[HSE06-D3(BJ)//r2SCAN+rVV10] methylated amorphous SiO₂ with 2.8 × 10¹⁴ Si-CH₃/cm² and 1.4 × 10¹⁴ OH/cm² (SiOCH model), reaction O-H* + benzaldehyde → O-(benzaldehyde·H)*, A = 1.45 nm² per cell (remark: not checked against measurements; one patch of a glass that a learned potential made; the slab may have a lower form): reaction energy (from the separated reactants to the adsorbed products) = -0.72 eV
[DFT-r2SCAN] O vacancy in low-density a-InGaZnO₄ (density 5.24 g/cm³), sample-averaged, Fermi level at the conduction band minimum (n-type limit), ½O₂ reference (remark: a learned potential made the glass; not checked against measurements): lowest formation energy plus long-range migration barrier (charge +2) = 3.78 eV
[ωB97M-V//ωB97X-D3(BJ)] gas-phase ion-pair formation e⁻ + TeMe(vinyl) → TeMe⁻ + C2H3⁺ + e⁻ (remark: not checked against measurements): thermochemical threshold energy at 0 K = 9.42 eV
[ωB97M-V//ωB97X-D3(BJ)] the gas-phase ligand exchange WO2Cl2 + Zn(C2H5)2 → WO2(C2H5)Cl + Zn(C2H5)Cl (remark: not checked against measurements): activation enthalpy at 298 K (from separated reactants, singlet path) = -2.6 kJ/mol
[LAK on r2SCAN geometries] amorphous In-Ga-Zn oxide (In:Ga:Zn = 10:1:1), In atom (bonded to 6 O; 3.41 Å from the defect) at interstitial H (charge -1; as a hydroxyl; nearest metals Ga at 2.4 Å, In at 2.8 Å, In at 3.0 Å, In at 3.1 Å and In at 3.1 Å) (remark: such values missed their lab check, which had only other elements; a learned potential made the glass; metals trap two of the electrons, and in HSE06 such forms are almost never as stable as charge +1; includes a lasting rearrangement of the glass): quadrupole coupling C_Q of ¹¹⁵In = -140 MHz
[PBEsol with spin–orbit coupling + Landauer transport] Σ9(221)[11̄0] symmetric tilt GB in fcc Ir (remark: the same calculation in r2SCAN missed its lab check): specific resistance = 0.673 fΩ m², mean electron reflection probability = 55.8 %, Landauer conductance per area = 0.8283 ×10¹⁵ S/m²
[transition-state theory on rev-vdW-DF2//r2SCAN+rVV10] amorphous Si₃N₄ with surface densities of 4.3 NH₂ and 4.3 NH per nm², reaction N-H* + SnCl4 → N-SnCl3* + HCl, A = 1.16 nm², P = 10 Pa (remark: not checked against measurements; its edge-sharing tetrahedra may be unusually reactive; one patch of a glass that a learned potential made; the slab has a lower form): Arrhenius activation energy of desorption of the gaseous product (250 °C) = 0.31 eV, log10 of the rate constant of desorption of the gaseous product in s⁻¹ (250 °C) = 11.8
[scalar-relativistic MP2] gallium–osmium neutral-atom pair in isolation, lowest state found, referenced to the free atoms (remark: not checked against measurements): interaction energy (0.9 Å apart) = 282.0 eV
[r2SCAN ΔSCF on r2SCAN+rVV10 geometries] Mo(110) with one threefold-site O atom per two top-layer Mo atoms (2×1 periodicity), O atom (bonded to C, and to 3 Mo of the surface) of intact adsorbed hexafluoroacetylacetone (enol), surface concentration Γ = 0.89 nm⁻² (remark: its lab check passed, but had no case like this; at best metastable, as a reacted form is lower): core-level O 1s binding energy (from the Fermi level, calibrated to one measured line) = 532.21 eV
[r2SCAN+rVV10] pristine Ru(0001), band of the umbrella of CH3 bonded to N (mixed with the antisymmetric deformation of CH3 bonded to N; 2 modes per cell) at the reacting site before the step NMe2* + H* → HNMe2 (earlier: HNMe2 dissociates at a bond to H), in-plane cell area of 1.0 nm² (remark: such values missed their lab check in r2SCAN+rVV10): harmonic wavenumber (intensity-weighted mean) = 1444 cm-1, harmonic wavenumber with D in place of H = 1058 cm-1
[r2SCAN ΔSCF on r2SCAN+rVV10 geometries] bare Si(111), with adatoms and rest atoms (2×2), Hf atom (in Cl3Hf; bonded to 3 Cl, and to 2 Si of the surface) of reacted HfCl4 (split into Cl3Hf (on Si) and Cl (on Si)), surface concentration Γ = 0.65 nm⁻² (remark: not checked against measurements; the real surface's full reconstruction is left out; other products may be lower; less sure for a transition metal in a compound): initial-state part of the Hf 4f7/2 shift (relative to Hf bonded to 4 Cl in gaseous HfCl4) = -0.98 eV
[r2SCAN with semicore states] amorphous multicomponent oxide with In, Ga and Zn cations in a mole ratio of 2:2:1, In atom (bonded to 6 O at 2.07 to 2.53 Å), defect-free quenched configuration #5 (remark: such values missed their lab check, which had only other elements; a learned potential made the glass): quadrupole coupling C_Q of ¹¹⁵In = -120 MHz